{"compound": "rhodium diarsenide (RhAs2)", "space_group": "P21/c", "method": "r2SCAN meta-GGA", "m*_pol (electron) [m_e]": 0.37}
{"compound": "MgSb4Te7", "space_group": "P-3m1", "method": "r2SCAN+rVV10 and r2SCAN", "m*_pol (electron) [m_e]": 0.19}
{"compound": "Ca4Ta2O9", "space_group": "P21/c", "method": "r2SCAN meta-GGA", "m*_pol (electron) [m_e]": 3.1}
{"compound": "Tl3NbS4", "space_group": "I-43m", "method": "r2SCAN+rVV10 and r2SCAN", "m*_pol (electron) [m_e]": 2.6}
{"compound": "Bi4Nb2O11", "space_group": "P-1", "method": "r2SCAN meta-GGA", "m*_pol (electron) [m_e]": 6.1}
{"compound": "Sr7H12Br2", "space_group": "P-6", "method": "r2SCAN meta-GGA", "m*_pol (electron) [m_e]": 8.6}
{"compound": "BiAl2S4", "space_group": "P4/nnc", "method": "r2SCAN meta-GGA", "m*_pol (electron) [m_e]": 3.5}
{"compound": "SrCaTi2Ge2O10", "space_group": "P21", "method": "r2SCAN meta-GGA", "m*_pol (electron) [m_e]": 3.5}
{"compound": "MgH4C4O6", "space_group": "I222", "method": "r2SCAN meta-GGA", "m*_pol (electron) [m_e]": 12, "hole effective mass including the polaron correction [m_e]": 14}
{"compound": "tantalum pentoxide (Ta2O5)", "space_group": "Cm", "method": "r2SCAN meta-GGA", "m*_pol (electron) [m_e]": 10, "hole effective mass including the polaron correction [m_e]": 8.8}
{"compound": "Bi4GeTe6S", "space_group": "P-3m1", "method": "r2SCAN+rVV10 and r2SCAN", "m*_pol (electron) [m_e]": 0.38}
{"compound": "C5H4O4", "space_group": "Cmcm", "method": "r2SCAN+rVV10 and r2SCAN", "m*_pol (electron) [m_e]": 12, "hole effective mass including the polaron correction [m_e]": 9.9}